{"compound": "Bi₂O₂Se", "space_group": "I4/mmm, tetragonal", "system": "N_O, 1/10 substitution", "method": "PBEsol+D3", "remark": "doubtful", "total spin moment ms of the cell [μ_B]": 0.952}